{"formula": "m-HfO₂", "case": "vacancy-Ti pair (V_O–Ti_Hf), charge 0, spin 1, on the O site with 3 Hf at a mean 2.08 Å, about C1 symmetry, nucleus: Hf with 7 O at 2.06 to 2.26 Å, 3.33 Å from the atom with the most spin", "xc": "r2SCAN on HSE06 geometries", "remark": "hardly checked against measurements for such a metal; the isotropic part lacks core polarization", "isotropic hyperfine coupling constant of ¹⁷⁷Hf [MHz]": 6.57, "¹⁷⁷Hf anisotropic hyperfine parameter b (A∥ = a + 2b) [MHz]": -0.22}